Relaxed structures from a DFT study of these cases:
- a 2-atom Bi cluster on bare MgO(100)
- a single Bi adatom on bare MgO(100)
- a 3-atom Bi cluster on bare MgO(100)
- a 4-atom Bi cluster on bare MgO(100)
- a 5-atom Bi cluster on bare MgO(100)
- a 6-atom Bi cluster on bare MgO(100)

They can include metastable forms and reference structures, such as a clean host or a free molecule. Learned potentials proposed many of the starting structures, and made any amorphous part.

A slab (BiMg48O48, net moment 3 μB), relaxed in r2SCAN+rVV10 with the first 32 atoms held:
97
Lattice="11.8655 0 0 0 11.8655 0 0 0 22.7" pbc="T T F"
O 1.465 1.476 2
O 4.431 1.476 2
O 7.398 1.476 2
O 10.364 1.476 2
Mg 2.948 2.96 2.04
Mg 5.915 2.96 2.04
Mg 8.881 2.96 2.04
Mg 11.847 2.96 2.04
O 1.465 4.443 2
O 4.431 4.443 2
O 7.398 4.443 2
O 10.364 4.443 2
Mg 2.948 5.926 2.04
Mg 5.915 5.926 2.04
Mg 8.881 5.926 2.04
Mg 11.847 5.926 2.04
O 1.465 7.409 2
O 4.431 7.409 2
O 7.398 7.409 2
O 10.364 7.409 2
Mg 2.948 8.892 2.04
Mg 5.915 8.892 2.04
Mg 8.881 8.892 2.04
Mg 11.847 8.892 2.04
O 1.465 10.376 2
O 4.431 10.376 2
O 7.398 10.376 2
O 10.364 10.376 2
Mg 2.948 11.859 2.04
Mg 5.915 11.859 2.04
Mg 8.881 11.859 2.04
Mg 11.847 11.859 2.04
Mg 1.465 1.476 4.117
Mg 4.432 1.476 4.117
Mg 7.398 1.476 4.118
Mg 10.364 1.476 4.118
O 2.947 2.961 4.119
O 5.914 2.96 4.118
O 8.881 2.96 4.118
O 11.848 2.961 4.119
Mg 1.465 4.443 4.113
Mg 4.432 4.443 4.118
Mg 7.398 4.443 4.119
Mg 10.364 4.442 4.118
O 2.947 5.925 4.119
O 5.914 5.926 4.117
O 8.881 5.926 4.118
O 11.848 5.925 4.119
Mg 1.465 7.409 4.119
Mg 4.432 7.409 4.118
Mg 7.398 7.409 4.118
Mg 10.364 7.409 4.117
O 2.948 8.892 4.118
O 5.915 8.892 4.117
O 8.881 8.892 4.117
O 11.847 8.892 4.118
Mg 1.465 10.376 4.119
Mg 4.432 10.376 4.118
Mg 7.398 10.376 4.117
Mg 10.364 10.375 4.118
O 2.948 11.859 4.118
O 5.915 11.859 4.117
O 8.881 11.858 4.117
O 11.847 11.859 4.118
O 1.464 1.476 6.232
O 4.434 1.475 6.233
O 7.398 1.476 6.235
O 10.363 1.475 6.234
Mg 2.954 2.955 6.197
Mg 5.915 2.959 6.197
Mg 8.88 2.959 6.196
Mg 11.842 2.955 6.198
O 1.463 4.446 6.228
O 4.431 4.444 6.233
O 7.398 4.443 6.235
O 10.365 4.443 6.234
Mg 2.953 5.93 6.198
Mg 5.916 5.926 6.196
Mg 8.88 5.926 6.196
Mg 11.843 5.93 6.197
O 1.465 7.408 6.236
O 4.432 7.41 6.235
O 7.398 7.409 6.235
O 10.363 7.41 6.235
Mg 2.948 8.893 6.196
Mg 5.915 8.893 6.195
Mg 8.88 8.893 6.195
Mg 11.847 8.893 6.196
O 1.465 10.375 6.235
O 4.431 10.376 6.235
O 7.398 10.375 6.235
O 10.364 10.375 6.235
Mg 2.95 11.857 6.197
Mg 5.915 11.859 6.195
Mg 8.881 11.858 6.196
Mg 11.847 11.858 6.196
Bi 1.684 3.854 9.341

A slab (BiMg48O48, net moment 3 μB), relaxed in r2SCAN+rVV10 with the first 32 atoms held:
97
Lattice="11.8655 0 0 0 11.8655 0 0 0 22.7" pbc="T T F"
O 1.465 1.476 2
O 4.431 1.476 2
O 7.398 1.476 2
O 10.364 1.476 2
Mg 2.948 2.96 2.04
Mg 5.915 2.96 2.04
Mg 8.881 2.96 2.04
Mg 11.847 2.96 2.04
O 1.465 4.443 2
O 4.431 4.443 2
O 7.398 4.443 2
O 10.364 4.443 2
Mg 2.948 5.926 2.04
Mg 5.915 5.926 2.04
Mg 8.881 5.926 2.04
Mg 11.847 5.926 2.04
O 1.465 7.409 2
O 4.431 7.409 2
O 7.398 7.409 2
O 10.364 7.409 2
Mg 2.948 8.892 2.04
Mg 5.915 8.892 2.04
Mg 8.881 8.892 2.04
Mg 11.847 8.892 2.04
O 1.465 10.376 2
O 4.431 10.376 2
O 7.398 10.376 2
O 10.364 10.376 2
Mg 2.948 11.859 2.04
Mg 5.915 11.859 2.04
Mg 8.881 11.859 2.04
Mg 11.847 11.859 2.04
Mg 1.465 1.476 4.119
Mg 4.432 1.476 4.119
Mg 7.398 1.476 4.119
Mg 10.364 1.476 4.119
O 2.947 2.961 4.12
O 5.914 2.96 4.119
O 8.881 2.96 4.119
O 11.848 2.961 4.121
Mg 1.465 4.443 4.113
Mg 4.432 4.443 4.119
Mg 7.398 4.443 4.12
Mg 10.364 4.443 4.118
O 2.947 5.925 4.12
O 5.914 5.926 4.119
O 8.881 5.926 4.119
O 11.848 5.925 4.121
Mg 1.465 7.41 4.119
Mg 4.431 7.41 4.119
Mg 7.397 7.409 4.119
Mg 10.363 7.41 4.119
O 2.948 8.892 4.119
O 5.915 8.892 4.118
O 8.881 8.893 4.119
O 11.847 8.892 4.119
Mg 1.465 10.376 4.119
Mg 4.431 10.375 4.119
Mg 7.398 10.376 4.119
Mg 10.364 10.376 4.12
O 2.948 11.859 4.119
O 5.915 11.859 4.119
O 8.881 11.859 4.119
O 11.847 11.859 4.119
O 1.466 1.477 6.235
O 4.433 1.475 6.237
O 7.397 1.476 6.237
O 10.362 1.474 6.235
Mg 2.953 2.954 6.2
Mg 5.915 2.96 6.199
Mg 8.88 2.958 6.199
Mg 11.843 2.952 6.201
O 1.47 4.443 6.228
O 4.43 4.443 6.238
O 7.398 4.443 6.238
O 10.363 4.443 6.233
Mg 2.953 5.931 6.2
Mg 5.915 5.926 6.199
Mg 8.88 5.927 6.2
Mg 11.843 5.933 6.201
O 1.466 7.409 6.236
O 4.432 7.41 6.236
O 7.397 7.41 6.237
O 10.362 7.411 6.235
Mg 2.948 8.893 6.198
Mg 5.915 8.893 6.198
Mg 8.88 8.893 6.198
Mg 11.847 8.893 6.199
O 1.465 10.375 6.237
O 4.431 10.375 6.237
O 7.398 10.376 6.237
O 10.364 10.376 6.237
Mg 2.948 11.857 6.199
Mg 5.915 11.858 6.198
Mg 8.88 11.858 6.198
Mg 11.847 11.858 6.199
Bi 0.744 4.42 9.298

A slab (BiMg48O48, net moment 1 μB), relaxed in r2SCAN+rVV10 with the first 32 atoms held:
97
Lattice="11.8655 0 0 0 11.8655 0 0 0 22.7" pbc="T T F"
O 1.465 1.476 2
O 4.431 1.476 2
O 7.398 1.476 2
O 10.364 1.476 2
Mg 2.948 2.96 2.04
Mg 5.915 2.96 2.04
Mg 8.881 2.96 2.04
Mg 11.847 2.96 2.04
O 1.465 4.443 2
O 4.431 4.443 2
O 7.398 4.443 2
O 10.364 4.443 2
Mg 2.948 5.926 2.04
Mg 5.915 5.926 2.04
Mg 8.881 5.926 2.04
Mg 11.847 5.926 2.04
O 1.465 7.409 2
O 4.431 7.409 2
O 7.398 7.409 2
O 10.364 7.409 2
Mg 2.948 8.892 2.04
Mg 5.915 8.892 2.04
Mg 8.881 8.892 2.04
Mg 11.847 8.892 2.04
O 1.465 10.376 2
O 4.431 10.376 2
O 7.398 10.376 2
O 10.364 10.376 2
Mg 2.948 11.859 2.04
Mg 5.915 11.859 2.04
Mg 8.881 11.859 2.04
Mg 11.847 11.859 2.04
Mg 1.465 1.476 4.118
Mg 4.43 1.479 4.119
Mg 7.398 1.476 4.118
Mg 10.365 1.474 4.12
O 2.948 2.959 4.119
O 5.914 2.961 4.119
O 8.883 2.959 4.117
O 11.85 2.957 4.117
Mg 1.467 4.442 4.12
Mg 4.432 4.443 4.124
Mg 7.394 4.443 4.127
Mg 10.372 4.435 4.113
O 2.949 5.925 4.12
O 5.925 5.937 4.142
O 8.873 5.934 4.131
O 11.847 5.923 4.117
Mg 1.465 7.409 4.118
Mg 4.431 7.405 4.127
Mg 7.398 7.409 4.099
Mg 10.364 7.413 4.127
O 2.948 8.895 4.117
O 5.923 8.884 4.131
O 8.87 8.882 4.142
O 11.846 8.893 4.119
Mg 1.462 10.377 4.12
Mg 4.423 10.383 4.113
Mg 7.402 10.376 4.127
Mg 10.364 10.375 4.124
O 2.946 11.861 4.117
O 5.912 11.859 4.117
O 8.882 11.858 4.119
O 11.847 11.859 4.119
Mg 5.913 0.004 6.2
O 1.465 1.476 6.238
O 4.431 1.478 6.237
O 7.398 1.476 6.236
O 10.364 1.475 6.237
Mg 8.882 2.948 6.201
Mg 2.947 2.959 6.203
Mg 5.916 2.955 6.205
Mg 11.852 2.955 6.201
O 1.466 4.443 6.238
O 4.422 4.433 6.235
O 7.408 4.44 6.221
O 10.378 4.428 6.23
Mg 2.943 5.928 6.205
Mg 8.937 5.869 6.196
Mg 11.858 5.924 6.201
O 1.465 7.409 6.236
O 4.429 7.42 6.221
O 10.366 7.399 6.222
Mg 2.937 8.894 6.201
Mg 5.858 8.949 6.195
Mg 11.852 8.891 6.205
O 1.464 10.376 6.238
O 4.417 10.39 6.23
O 7.387 10.378 6.221
O 10.374 10.385 6.236
Mg 2.944 11.863 6.201
Mg 8.879 11.863 6.205
Mg 11.848 11.86 6.203
Mg 5.872 5.882 6.274
O 7.398 7.409 6.33
Mg 8.924 8.936 6.275
Bi 7.398 7.41 8.62

A slab (BiMg48O48, net moment 3 μB), relaxed in r2SCAN+rVV10 with the first 32 atoms held:
97
Lattice="11.8655 0 0 0 11.8655 0 0 0 22.7" pbc="T T F"
O 1.465 1.476 2
O 4.431 1.476 2
O 7.398 1.476 2
O 10.364 1.476 2
Mg 2.948 2.96 2.04
Mg 5.915 2.96 2.04
Mg 8.881 2.96 2.04
Mg 11.847 2.96 2.04
O 1.465 4.443 2
O 4.431 4.443 2
O 7.398 4.443 2
O 10.364 4.443 2
Mg 2.948 5.926 2.04
Mg 5.915 5.926 2.04
Mg 8.881 5.926 2.04
Mg 11.847 5.926 2.04
O 1.465 7.409 2
O 4.431 7.409 2
O 7.398 7.409 2
O 10.364 7.409 2
Mg 2.948 8.892 2.04
Mg 5.915 8.892 2.04
Mg 8.881 8.892 2.04
Mg 11.847 8.892 2.04
O 1.465 10.376 2
O 4.431 10.376 2
O 7.398 10.376 2
O 10.364 10.376 2
Mg 2.948 11.859 2.04
Mg 5.915 11.859 2.04
Mg 8.881 11.859 2.04
Mg 11.847 11.859 2.04
Mg 1.465 1.476 4.122
Mg 4.432 1.475 4.122
Mg 7.398 1.476 4.123
Mg 10.363 1.475 4.122
O 2.948 2.96 4.124
O 5.915 2.96 4.122
O 8.881 2.96 4.123
O 11.847 2.96 4.124
Mg 1.465 4.442 4.114
Mg 4.432 4.443 4.122
Mg 7.398 4.443 4.123
Mg 10.364 4.443 4.123
O 2.948 5.926 4.123
O 5.915 5.926 4.123
O 8.881 5.926 4.123
O 11.847 5.926 4.123
Mg 1.465 7.409 4.123
Mg 4.432 7.41 4.122
Mg 7.398 7.41 4.123
Mg 10.363 7.41 4.122
O 2.948 8.892 4.123
O 5.915 8.892 4.122
O 8.881 8.892 4.122
O 11.847 8.892 4.123
Mg 1.465 10.376 4.123
Mg 4.431 10.376 4.123
Mg 7.398 10.376 4.122
Mg 10.364 10.376 4.123
O 2.948 11.859 4.123
O 5.915 11.858 4.122
O 8.88 11.859 4.122
O 11.847 11.859 4.123
O 1.465 1.476 6.241
O 4.434 1.474 6.242
O 7.398 1.476 6.244
O 10.362 1.474 6.242
Mg 2.958 2.95 6.21
Mg 5.916 2.959 6.207
Mg 8.879 2.959 6.207
Mg 11.838 2.952 6.208
O 1.464 4.447 6.234
O 4.431 4.443 6.242
O 7.398 4.443 6.244
O 10.364 4.443 6.243
Mg 2.956 5.934 6.207
Mg 5.916 5.927 6.206
Mg 8.88 5.927 6.206
Mg 11.84 5.934 6.207
O 1.465 7.408 6.244
O 4.433 7.411 6.243
O 7.398 7.41 6.244
O 10.363 7.411 6.243
Mg 2.949 8.894 6.207
Mg 5.915 8.893 6.206
Mg 8.88 8.893 6.206
Mg 11.847 8.894 6.206
O 1.465 10.375 6.244
O 4.431 10.375 6.244
O 7.398 10.376 6.244
O 10.364 10.376 6.244
Mg 2.949 11.857 6.207
Mg 5.915 11.858 6.206
Mg 8.88 11.858 6.206
Mg 11.846 11.857 6.207
Bi 1.565 4.105 9.307

A slab (BiMg48O48, net moment 1 μB), relaxed in PBEsol with the first 32 atoms held:
97
Lattice="11.8655 0 0 0 11.8655 0 0 0 22.7" pbc="T T F"
O 1.465 1.476 2
O 4.431 1.476 2
O 7.398 1.476 2
O 10.364 1.476 2
Mg 2.948 2.96 2.04
Mg 5.915 2.96 2.04
Mg 8.881 2.96 2.04
Mg 11.847 2.96 2.04
O 1.465 4.443 2
O 4.431 4.443 2
O 7.398 4.443 2
O 10.364 4.443 2
Mg 2.948 5.926 2.04
Mg 5.915 5.926 2.04
Mg 8.881 5.926 2.04
Mg 11.847 5.926 2.04
O 1.465 7.409 2
O 4.431 7.409 2
O 7.398 7.409 2
O 10.364 7.409 2
Mg 2.948 8.892 2.04
Mg 5.915 8.892 2.04
Mg 8.881 8.892 2.04
Mg 11.847 8.892 2.04
O 1.465 10.376 2
O 4.431 10.376 2
O 7.398 10.376 2
O 10.364 10.376 2
Mg 2.948 11.859 2.04
Mg 5.915 11.859 2.04
Mg 8.881 11.859 2.04
Mg 11.847 11.859 2.04
Mg 1.465 1.476 4.132
Mg 4.43 1.479 4.134
Mg 7.398 1.476 4.132
Mg 10.365 1.474 4.134
O 2.948 2.959 4.131
O 5.914 2.96 4.132
O 8.883 2.959 4.129
O 11.85 2.957 4.13
Mg 1.467 4.442 4.134
Mg 4.432 4.444 4.139
Mg 7.394 4.444 4.143
Mg 10.371 4.436 4.128
O 2.949 5.925 4.132
O 8.873 5.933 4.145
O 11.848 5.924 4.13
Mg 1.465 7.409 4.133
Mg 4.432 7.405 4.143
Mg 7.398 7.409 4.11
Mg 10.363 7.413 4.143
O 2.948 8.895 4.129
O 5.922 8.885 4.145
O 11.847 8.893 4.132
Mg 1.462 10.377 4.134
Mg 4.424 10.383 4.128
Mg 7.402 10.375 4.143
Mg 10.363 10.375 4.139
O 2.946 11.861 4.13
O 5.912 11.859 4.129
O 8.882 11.858 4.132
O 11.848 11.859 4.131
O 5.925 5.936 4.156
O 8.871 8.882 4.156
Mg 5.913 0.004 6.226
Mg 8.883 2.948 6.226
Mg 2.947 2.958 6.228
Mg 5.916 2.955 6.231
Mg 11.852 2.955 6.226
O 7.408 4.438 6.25
Mg 2.944 5.927 6.231
Mg 8.937 5.87 6.225
Mg 11.858 5.924 6.226
Mg 2.937 8.894 6.226
Mg 5.859 8.948 6.225
Mg 11.852 8.891 6.231
O 7.387 10.381 6.25
Mg 2.944 11.863 6.225
Mg 8.88 11.863 6.231
Mg 11.848 11.86 6.228
O 1.465 1.476 6.268
O 4.431 1.478 6.267
O 7.398 1.476 6.266
O 10.364 1.475 6.267
O 1.466 4.442 6.267
O 4.42 4.431 6.265
O 10.38 4.427 6.259
Mg 5.872 5.883 6.309
O 1.465 7.409 6.266
O 4.426 7.42 6.25
O 7.398 7.409 6.342
O 10.369 7.399 6.25
Mg 8.924 8.935 6.309
O 1.464 10.376 6.267
O 4.415 10.391 6.259
O 10.376 10.387 6.265
Bi 7.398 7.409 8.63

A slab (BiMg48O48, net moment 1 μB), relaxed in rev-vdW-DF2 with the first 32 atoms held:
97
Lattice="11.8655 0 0 0 11.8655 0 0 0 22.7" pbc="T T F"
O 1.465 1.476 2
O 4.431 1.476 2
O 7.398 1.476 2
O 10.364 1.476 2
Mg 2.948 2.96 2.04
Mg 5.915 2.96 2.04
Mg 8.881 2.96 2.04
Mg 11.847 2.96 2.04
O 1.465 4.443 2
O 4.431 4.443 2
O 7.398 4.443 2
O 10.364 4.443 2
Mg 2.948 5.926 2.04
Mg 5.915 5.926 2.04
Mg 8.881 5.926 2.04
Mg 11.847 5.926 2.04
O 1.465 7.409 2
O 4.431 7.409 2
O 7.398 7.409 2
O 10.364 7.409 2
Mg 2.948 8.892 2.04
Mg 5.915 8.892 2.04
Mg 8.881 8.892 2.04
Mg 11.847 8.892 2.04
O 1.465 10.376 2
O 4.431 10.376 2
O 7.398 10.376 2
O 10.364 10.376 2
Mg 2.948 11.859 2.04
Mg 5.915 11.859 2.04
Mg 8.881 11.859 2.04
Mg 11.847 11.859 2.04
Mg 1.465 1.476 4.148
Mg 4.43 1.479 4.15
Mg 7.398 1.476 4.148
O 2.948 2.959 4.148
O 5.914 2.96 4.149
O 8.883 2.959 4.146
O 11.85 2.957 4.147
Mg 10.371 4.436 4.144
O 2.949 5.925 4.149
O 11.848 5.924 4.146
Mg 1.465 7.409 4.149
Mg 7.398 7.409 4.127
O 2.948 8.895 4.146
O 11.847 8.893 4.149
Mg 4.424 10.383 4.144
O 2.946 11.861 4.147
O 5.912 11.859 4.146
O 8.882 11.858 4.149
O 11.847 11.859 4.149
Mg 10.365 1.474 4.15
Mg 1.467 4.442 4.15
Mg 4.432 4.444 4.155
Mg 7.394 4.443 4.158
O 5.925 5.936 4.172
O 8.874 5.933 4.162
Mg 4.432 7.405 4.158
Mg 10.364 7.413 4.159
O 5.922 8.885 4.161
O 8.871 8.882 4.172
Mg 1.463 10.377 4.15
Mg 7.402 10.375 4.158
Mg 10.363 10.375 4.155
Mg 5.913 0.004 6.263
O 1.465 1.476 6.298
O 4.431 1.478 6.297
O 7.398 1.476 6.296
O 10.364 1.475 6.297
Mg 8.883 2.949 6.263
Mg 2.947 2.959 6.265
Mg 5.916 2.955 6.267
Mg 11.852 2.955 6.263
O 1.466 4.443 6.297
O 4.421 4.433 6.295
O 7.408 4.44 6.279
O 10.379 4.428 6.289
Mg 2.944 5.928 6.267
Mg 5.873 5.884 6.342
Mg 8.935 5.872 6.258
Mg 11.858 5.924 6.263
O 1.465 7.409 6.296
O 4.428 7.419 6.279
O 10.367 7.399 6.279
Mg 2.938 8.894 6.263
Mg 5.86 8.947 6.257
Mg 8.922 8.934 6.342
Mg 11.852 8.891 6.267
O 1.464 10.376 6.297
O 4.417 10.39 6.289
O 7.388 10.379 6.279
O 10.374 10.386 6.295
Mg 2.944 11.863 6.263
Mg 8.879 11.863 6.267
Mg 11.848 11.86 6.265
O 7.398 7.409 6.391
Bi 7.397 7.41 8.716

A slab (Bi2Mg48O48), relaxed in r2SCAN+rVV10 with the first 32 atoms held:
98
Lattice="11.8655 0 0 0 11.8655 0 0 0 22.7" pbc="T T F"
O 1.465 1.476 2
O 4.431 1.476 2
O 7.398 1.476 2
O 10.364 1.476 2
Mg 2.948 2.96 2.04
Mg 5.915 2.96 2.04
Mg 8.881 2.96 2.04
Mg 11.847 2.96 2.04
O 1.465 4.443 2
O 4.431 4.443 2
O 7.398 4.443 2
O 10.364 4.443 2
Mg 2.948 5.926 2.04
Mg 5.915 5.926 2.04
Mg 8.881 5.926 2.04
Mg 11.847 5.926 2.04
O 1.465 7.409 2
O 4.431 7.409 2
O 7.398 7.409 2
O 10.364 7.409 2
Mg 2.948 8.892 2.04
Mg 5.915 8.892 2.04
Mg 8.881 8.892 2.04
Mg 11.847 8.892 2.04
O 1.465 10.376 2
O 4.431 10.376 2
O 7.398 10.376 2
O 10.364 10.376 2
Mg 2.948 11.859 2.04
Mg 5.915 11.859 2.04
Mg 8.881 11.859 2.04
Mg 11.847 11.859 2.04
Mg 1.467 1.476 4.122
Mg 4.431 1.477 4.121
Mg 7.397 1.476 4.119
Mg 10.362 1.474 4.117
O 2.944 2.962 4.13
O 5.916 2.958 4.118
O 8.882 2.96 4.12
O 11.849 2.963 4.121
Mg 1.468 4.442 4.114
Mg 4.432 4.442 4.116
Mg 7.397 4.443 4.119
Mg 10.362 4.443 4.119
O 2.943 5.924 4.127
O 5.917 5.928 4.116
O 8.882 5.926 4.12
O 11.849 5.923 4.123
Mg 1.466 7.41 4.122
Mg 4.432 7.41 4.12
Mg 7.398 7.41 4.119
Mg 10.362 7.411 4.118
O 2.948 8.892 4.121
O 5.915 8.893 4.119
O 8.881 8.893 4.119
O 11.847 8.891 4.12
Mg 1.466 10.376 4.12
Mg 4.431 10.376 4.121
Mg 7.397 10.376 4.12
Mg 10.364 10.376 4.12
O 2.948 11.859 4.12
O 5.915 11.858 4.119
O 8.881 11.858 4.119
O 11.847 11.859 4.119
O 1.46 1.478 6.233
O 4.436 1.471 6.234
O 7.399 1.476 6.237
O 10.36 1.473 6.235
Mg 2.962 2.946 6.231
Mg 11.829 2.943 6.192
Mg 5.919 2.959 6.202
Mg 8.877 2.959 6.201
O 4.441 4.449 6.204
O 7.4 4.444 6.237
O 10.366 4.442 6.236
Mg 2.965 5.938 6.217
Mg 5.92 5.929 6.196
Mg 8.878 5.926 6.201
Mg 11.831 5.941 6.196
O 1.463 7.406 6.239
O 4.436 7.413 6.236
O 7.399 7.41 6.237
O 10.361 7.412 6.237
Mg 2.949 8.894 6.203
Mg 5.915 8.894 6.201
Mg 8.88 8.893 6.2
Mg 11.847 8.895 6.202
O 1.465 10.375 6.238
O 4.431 10.375 6.238
O 7.398 10.375 6.238
O 10.364 10.375 6.238
Mg 2.948 11.857 6.204
Mg 5.915 11.858 6.201
Mg 8.879 11.858 6.2
Mg 11.847 11.856 6.201
O 1.453 4.444 6.264
Bi 1.487 4.387 9.083
Bi 4.073 3.887 9.47

A slab (Bi2Mg48O48), relaxed in r2SCAN+rVV10 with the first 32 atoms held:
98
Lattice="11.8655 0 0 0 11.8655 0 0 0 22.7" pbc="T T F"
O 1.465 1.476 2
O 4.431 1.476 2
O 7.398 1.476 2
O 10.364 1.476 2
Mg 2.948 2.96 2.04
Mg 5.915 2.96 2.04
Mg 8.881 2.96 2.04
Mg 11.847 2.96 2.04
O 1.465 4.443 2
O 4.431 4.443 2
O 7.398 4.443 2
O 10.364 4.443 2
Mg 2.948 5.926 2.04
Mg 5.915 5.926 2.04
Mg 8.881 5.926 2.04
Mg 11.847 5.926 2.04
O 1.465 7.409 2
O 4.431 7.409 2
O 7.398 7.409 2
O 10.364 7.409 2
Mg 2.948 8.892 2.04
Mg 5.915 8.892 2.04
Mg 8.881 8.892 2.04
Mg 11.847 8.892 2.04
O 1.465 10.376 2
O 4.431 10.376 2
O 7.398 10.376 2
O 10.364 10.376 2
Mg 2.948 11.859 2.04
Mg 5.915 11.859 2.04
Mg 8.881 11.859 2.04
Mg 11.847 11.859 2.04
Mg 1.465 1.476 4.119
Mg 4.431 1.475 4.12
Mg 7.398 1.474 4.114
Mg 10.364 1.475 4.12
O 2.949 2.96 4.119
O 5.916 2.959 4.119
O 8.88 2.959 4.119
O 11.847 2.96 4.118
Mg 1.465 4.443 4.119
Mg 4.429 4.444 4.117
Mg 7.398 4.444 4.118
Mg 10.366 4.444 4.118
O 2.947 5.926 4.118
O 5.914 5.926 4.118
O 8.881 5.925 4.118
O 11.848 5.926 4.118
Mg 1.465 7.41 4.119
Mg 4.43 7.409 4.118
Mg 7.398 7.409 4.118
Mg 10.365 7.409 4.118
O 2.948 8.892 4.118
O 5.914 8.892 4.117
O 8.882 8.891 4.117
O 11.848 8.892 4.118
Mg 1.465 10.376 4.12
Mg 4.431 10.376 4.12
Mg 7.398 10.376 4.116
Mg 10.364 10.376 4.12
O 2.949 11.859 4.119
O 5.916 11.861 4.125
O 8.879 11.861 4.125
O 11.847 11.859 4.12
O 1.465 1.476 6.238
O 4.432 1.48 6.236
O 7.398 1.487 6.244
O 10.363 1.479 6.238
Mg 2.946 2.96 6.198
Mg 5.904 2.972 6.192
Mg 8.891 2.972 6.192
Mg 11.849 2.959 6.199
O 1.465 4.443 6.237
O 4.429 4.446 6.236
O 7.397 4.442 6.236
O 10.366 4.446 6.236
Mg 2.946 5.927 6.198
Mg 5.914 5.928 6.198
Mg 8.881 5.927 6.198
Mg 11.848 5.927 6.198
O 1.465 7.409 6.237
O 4.43 7.408 6.236
O 7.398 7.408 6.237
O 10.365 7.408 6.237
Mg 2.947 8.892 6.199
Mg 5.911 8.887 6.195
Mg 8.884 8.886 6.195
Mg 11.848 8.892 6.198
O 1.465 10.375 6.238
O 4.429 10.372 6.236
O 7.399 10.367 6.217
O 10.366 10.372 6.236
Mg 2.947 11.859 6.201
Mg 5.904 11.851 6.219
Mg 8.892 11.85 6.218
Mg 11.849 11.858 6.201
Bi 7.394 1.406 9.162
Bi 7.311 10.621 9.381

A slab (Bi2Mg48O48), relaxed in r2SCAN+rVV10 with the first 32 atoms held:
98
Lattice="11.8655 0 0 0 11.8655 0 0 0 22.7" pbc="T T F"
O 1.465 1.476 2
O 4.431 1.476 2
O 7.398 1.476 2
O 10.364 1.476 2
Mg 2.948 2.96 2.04
Mg 5.915 2.96 2.04
Mg 8.881 2.96 2.04
Mg 11.847 2.96 2.04
O 1.465 4.443 2
O 4.431 4.443 2
O 7.398 4.443 2
O 10.364 4.443 2
Mg 2.948 5.926 2.04
Mg 5.915 5.926 2.04
Mg 8.881 5.926 2.04
Mg 11.847 5.926 2.04
O 1.465 7.409 2
O 4.431 7.409 2
O 7.398 7.409 2
O 10.364 7.409 2
Mg 2.948 8.892 2.04
Mg 5.915 8.892 2.04
Mg 8.881 8.892 2.04
Mg 11.847 8.892 2.04
O 1.465 10.376 2
O 4.431 10.376 2
O 7.398 10.376 2
O 10.364 10.376 2
Mg 2.948 11.859 2.04
Mg 5.915 11.859 2.04
Mg 8.881 11.859 2.04
Mg 11.847 11.859 2.04
Mg 1.465 1.476 4.12
Mg 4.432 1.476 4.12
Mg 7.398 1.476 4.121
Mg 10.364 1.476 4.12
O 2.948 2.961 4.12
O 5.914 2.96 4.121
O 8.881 2.959 4.12
O 11.847 2.959 4.119
Mg 1.464 4.441 4.119
Mg 4.432 4.443 4.121
Mg 7.398 4.443 4.121
Mg 10.365 4.441 4.119
O 2.949 5.928 4.121
O 5.912 5.928 4.126
O 8.882 5.925 4.118
O 11.848 5.926 4.12
Mg 1.464 7.409 4.119
Mg 4.433 7.41 4.115
Mg 7.398 7.41 4.116
Mg 10.364 7.409 4.119
O 2.948 8.89 4.12
O 5.912 8.89 4.128
O 8.882 8.893 4.119
O 11.848 8.892 4.12
Mg 1.463 10.378 4.118
Mg 4.433 10.376 4.121
Mg 7.397 10.376 4.121
Mg 10.364 10.377 4.119
O 2.948 11.859 4.12
O 5.915 11.859 4.121
O 8.881 11.859 4.12
O 11.847 11.859 4.119
O 1.465 1.476 6.239
O 4.431 1.477 6.239
O 7.398 1.477 6.239
O 10.364 1.476 6.239
Mg 2.948 2.958 6.202
Mg 5.915 2.958 6.204
Mg 8.881 2.958 6.202
Mg 11.847 2.958 6.201
O 1.463 4.441 6.238
O 4.429 4.445 6.24
O 7.401 4.441 6.238
O 10.366 4.442 6.238
Mg 2.937 5.916 6.198
Mg 5.922 5.916 6.218
Mg 8.887 5.922 6.197
Mg 11.846 5.926 6.201
O 1.466 7.409 6.238
O 4.421 7.407 6.246
O 7.407 7.405 6.216
O 10.366 7.409 6.238
Mg 2.933 8.904 6.193
Mg 5.921 8.904 6.227
Mg 8.889 8.896 6.199
Mg 11.845 8.893 6.202
O 1.462 10.378 6.236
O 4.426 10.375 6.235
O 7.402 10.379 6.236
O 10.366 10.377 6.238
Mg 2.948 11.861 6.201
Mg 5.914 11.86 6.205
Mg 8.882 11.86 6.202
Mg 11.847 11.86 6.2
Bi 4.519 7.633 9.192
Bi 7.164 7.88 9.385
